amorphous gallium zinc oxide with an atomic Ga:Zn ratio of 1:5, Zn atom (bonded to 5 O at 1.98 to 2.30 Å), defect-free, melt-quenched sample 3 by r²SCAN with semicore states (remark: such values missed their lab check; a learned potential made the glass; the sign means little, as η is near 1) -> quadrupole coupling C_Q of ⁶⁷Zn 12.9 MHz